Crystal & Symmetry & Case & Theory & Remark & Result & experiment \\
\hline
NaCuBrI & P3m1, No. 156 & - & PET-OMat-S (machine-learned potential) & - & mean atomic volume 31.7 Å³ per atom & - \\
Ni$_2$ZnHgGa$_2$ & Pmmm, No. 47 & SL with (m, n) = (1, 1) & SCAN+rVV10 & - & theoretical E$_g$ 0.00 eV & - \\
Ti$_2$In$_2$N & R$\bar{3}$m, No. 166 & - & PBEsol & - & mean atomic volume 16.1 Å³ per atom & - \\
Hf$_2$ZrN & Cmmm, No. 65 & - & HSE06 & - & mean atomic volume 17.7 Å³ per atom & - \\
MnNiN & P2$_1$2$_1$2, No. 18 & SL with (m, n) = (2, 2) & MGGAC & - & magnetization M 0.74 μ_B/atom & - \\
LiMgIr$_4$Sn$_4$ & P2$_1$/m, No. 11 & SL with (m, n) = (2, 2) & PBEsol & - & formation energy from the elements -0.30 eV atom⁻¹ & - \\
CuAsSe & Pnma, No. 62 & - & LAK & - & N(E) within ~0.4 eV of E$_F$ 0.111 states/eV per atom & - \\
InBiV2O8 & I-4 & 1 + 1 superlattice & SevenNet-0+D3(BJ) (machine-learned potential) & - & θ$_D$ from elastic constants 352.9 K & - \\
W2RuAg & P4/mmm & - & PBEsol & - & formation energy from the elements 0.40 eV atom⁻¹ & - \\
CuNiZn$_2$Ge & P2/m, No. 10 & SL with (m, n) = (1, 1) & MACE-MPA-0 (machine-learned potential) & - & bulk elastic modulus 103 GPa & - \\
Pd$_3$Pt$_3$Cu$_4$ & P2/m, No. 10 & SL with (m, n) = (1, 1) & r2SCAN+D3(BJ)-ATM & - & N(E) within ~0.4 eV of E$_F$ 0.780 states/eV per atom & - \\
Hg$_2$SnGeAs$_2$P$_2$ & C2, No. 5 & SL with (m, n) = (1, 1) & TPSS & doubtful: it includes the strain energy of another functional's geometry & formation energy from the elements 0.05 eV atom⁻¹ & - \\
Zr$_2$Sn$_2$S$_5$Se$_2$Te & P3m1, No. 156 & SL with (m, n) = (4, 4) & rev-vdW-DF2 & - & N(E) within ~0.4 eV of E$_F$ 0.204 states/eV per atom & - \\
InGaAs$_2$ & P3m1, No. 156 & SL with (m, n) = (1, 1) & r2SCAN0 & - & theoretical E$_g$ 1.36 eV & Ga0.5In0.5As (alloy, F-43m): band gap 0.75 eV \\
Al$_2$GaInSb$_2$As$_2$ & P2 & superlattice with 1/1 periodicity & PET-OMAD-S (machine-learned potential) & - & maximum zone-centre phonon frequency ω$_{max}$ of the modelled cell 287.1 cm^-1 & - \\
CuHg2BSe2S2 & P-4 & 2 + 2 superlattice & r2SCAN & - & mean atomic volume 20.9 Å³ per atom & - \\
OsRuAl4 & Pmc21 & 1 + 1 superlattice & PET-MAD-S 1.6 (machine-learned potential) & - & bulk elastic modulus 167 GPa & - \\
Zn$_2$STe & I$\bar{4}$2d, No. 122 & - & r2SCAN & - & mean atomic volume 23.7 Å³ per atom & - \\
Ca$_2$SiGeO$_6$ & R$\bar{3}$m, No. 166 & SL with (m, n) = (2, 2) & MACE-MPA-0 (machine-learned potential) & - & mean atomic volume 10.1 Å³ per atom & - \\
RhIn$_2$ & P4/mmm, No. 123 & - & PBEsol+DMFT & - & theoretical E$_g$ 0.00 eV & - \\
CsAuSe & Cmcm, No. 63 & - & HSE06 & - & m$_h$* (harmonic average over directions) 0.834 m₀ & - \\
TaFe$_2$Ni$_2$Zn & P$\bar{4}$m2, No. 115 & SL with (m, n) = (2, 2) & PBEsol & - & Voigt–Reuss–Hill shear modulus 89.13 GPa; isotropic Young's modulus in the Voigt–Reuss–Hill (VRH) scheme 235.1 GPa; Poisson's ratio (Voigt–Reuss–Hill average) 0.319; polycrystalline longitudinal sound velocity 5.506 km s⁻¹; polycrystalline transverse sound velocity 2.840 km s⁻¹; θ$_D$ from elastic constants 414.6 K & - \\
B2 RuAl & Pm-3m & - & HSE06 & - & N(E) within ~0.4 eV of E$_F$ 0.607 states/eV per atom & - \\
Gd$_3$GaO & Pm$\bar{3}$m, No. 221 & - & MACE-MPA-0 (machine-learned potential) & - & polycrystalline longitudinal sound velocity 4.142 km s⁻¹; polycrystalline transverse sound velocity 2.233 km s⁻¹; θ$_D$ from elastic constants 264.7 K & - \\